DFT results

At the r²SCAN+rVV10 level, NiNbSi3 (space group Cmmm) (+0.8% uniaxial strain along [001]) shows a density of states within about 0.2 eV of the Fermi level of 0.464 states/eV per atom, an energy relative to the unstrained cell of 0.581 meV/atom and a uniaxial stress, positive in tension of 1.663 GPa.

According to r2SCAN meta-GGA, GaMnSi (space group Pnma) has a volume of 12 Å³ per atom.

At the HSE12s level, WNb2TiC4 (space group R3m) shows a density of states within about 0.2 eV of the Fermi level of 0.281 states/eV per atom.

According to DFT-LDA, TlNaGeF6 (space group F-43m) has a volume of 15 Å³ per atom.

According to HSE06+D3, CO2 (space group P42/mnm) (at 2 GPa) has a lattice constant a of 4.089 Å, a lattice constant c of 4.611 Å, a density of 1.896 g/cm³, a mean distance to the nearest neighbour of 1.161 Å, a shortest distance from C to its first shell of neighbours of 1.161 Å and a longest distance from C to its first shell of neighbours of 1.161 Å. In experiments on CO2 (solid, Pa-3) at ambient pressure, the density is 1530 kg/m³, or 1.53 g/cm³ (194 K).

According to rev-vdW-DF2, Sn2NbTaZrHf (space group Ama2) has a density of states within about 0.4 eV of the Fermi level of 0.596 states/eV per atom.

At the DFT-LDA level, SrBaAs2O6 (space group Cm) shows a hole mass (harmonic mean over directions) of 0.963 m_e.

According to SevenNet-l3i5 (machine-learned potential), Pd9VTa2 (space group P4/mmm) has a formation energy of -0.4 eV per atom.

At the DFT (PBEsol) level, SnPt7Pd (space group Imm2) shows a formation energy of -0.2 eV per atom.

According to r2SCAN meta-GGA, Sn7S5Se2 (space group C2/m) has a density of 5.389 g/cm³, a mean distance to the nearest neighbour of 2.916 Å, a lattice constant a of 18.10 Å, a lattice constant b of 4.155 Å, a lattice constant c of 10.16 Å and a β of the conventional cell of 112.0 °.

At the GFN1-xTB (tight binding) level, W2Nb2S7Te (space group P3m1) shows a volume of 17 Å³ per atom.

According to r²SCAN+D3(BJ), Pt3TeS3Se2 (space group P3m1) (-1% biaxial strain in the (0001) plane) has a density of states within about 0.2 eV of the Fermi level of 0.118 states/eV per atom, an energy relative to the unstrained cell of 2.173 meV/atom and a mean in-plane stress, positive in tension of -1.774 GPa.

According to DFT (PBEsol), CoPd2PtS6 (space group R-3) has a density of states within about 0.2 eV of the Fermi level of 0.534 states/eV per atom.

At the r2SCAN meta-GGA level, CoSrSb (space group P63/mmc) (remark: doubtful: the run may have ended in a false, metastable or unconverged electronic or spin state) shows a bulk modulus of 63 GPa.

According to PET-OMat-S (machine-learned potential), Rh2FeS4 (space group P-1) (+2% uniaxial strain along [001], other dimensions held) has an energy relative to the unstrained cell of 2.963 meV/atom and a uniaxial stress, positive in tension of 2.781 GPa.

According to r2SCAN meta-GGA, Sr2Hf2ZrO8 (space group C2/m) has a hole mass (harmonic mean over directions) of 2.474 m_e.

At the MACE-MPA-0 (machine-learned potential) level, Hf4CO2N (space group P4/mmm) shows an elastic constant C44 of 60.65 GPa, a Poisson's ratio (Hill average) of 0.333, a longitudinal speed of sound in a polycrystal of 5.330 km/s, a transverse speed of sound in a polycrystal of 2.665 km/s and an elastic Debye temperature of 390.2 K.

At the vdW-DF-cx level, Zn3Ni2Hf2 (space group C2/m) shows a density of states within about 0.2 eV of the Fermi level of 0.555 states/eV per atom.

According to HSE06 hybrid DFT, Au4HfScSi2 (space group Amm2) (-2.4% biaxial strain in the (001) plane, other dimensions held) has a density of states within about 0.2 eV of the Fermi level of 0.206 states/eV per atom, an energy relative to the unstrained cell of 23.44 meV/atom and a mean in-plane stress, positive in tension of -9.606 GPa.

According to r2SCAN meta-GGA, UAl2 (space group Fd-3m) has a density of states within about 0.2 eV of the Fermi level of 1.384 states/eV per atom, a spin polarisation near the Fermi level of 57.95 % and a largest spin moment on one atom of 2.523 μB.

According to DFT (PBEsol), CoPdPtFe (space group I-4m2) has a density of 13.24 g/cm³, a mean distance to the nearest neighbour of 2.636 Å, a lattice constant a of 3.755 Å, a lattice constant c of 7.403 Å and a mean distance from the Co site to its 12 nearest neighbours of 2.643 Å.

At the r2SCAN meta-GGA level, SiBi3O7 (space group C2221) shows a volume of 13 Å³ per atom.

At the r²SCAN+D3(BJ) level, C7H5NO5 (space group P-1) (+1.5% biaxial strain in the (001) plane, other dimensions held) shows a calculated smallest direct gap of 2.805 eV.

According to DFT-LDA, Sc4Sb2Se9 (space group Cm) has a formation energy of -1.3 eV per atom.

At the DFT (PBEsol) level, Zr2AuIn3 (space group R-3m) shows a volume of 21 Å³ per atom.

At the HSE06 hybrid DFT level, CaSiCl6 (space group Fm-3m) shows a volume of 30 Å³ per atom.

At the DFT-LDA level, GaY6ScN8 (space group P3m1) shows an electron effective mass of 0.46 electron masses.

At the r2SCAN meta-GGA level, SnAlPd2 (space group P21/c) shows a lattice constant a of 7.036 Å, a lattice constant b of 6.610 Å, a lattice constant c of 5.971 Å, a density of 8.576 g/cm³, a mean distance to the nearest neighbour of 2.562 Å and a β of the conventional cell of 90.16 °.

According to OFR2, Al2Fe3 (space group Fdd2) has a magnetic moment of 1.3 μB per atom.

According to r2SCAN meta-GGA, Mn4Co3Fe2 (space group C2/m) (on the lattice of Fe2Co3Pt4) has a density of states within about 0.2 eV of the Fermi level of 0.635 states/eV per atom, a spin polarisation near the Fermi level of -49.53 % and a largest spin moment on one atom of 3.871 μB.

At the MACE-MPA-0 (machine-learned potential) level, ErCsO2 (space group R-3m) shows a volume of 18 Å³ per atom.

At the r²SCAN+D3(BJ) level, alpha-SnO (+2.4% uniaxial strain along [110], other dimensions held) shows an energy relative to the unstrained cell of 5.780 meV/atom and a uniaxial stress, positive in tension of 4.406 GPa.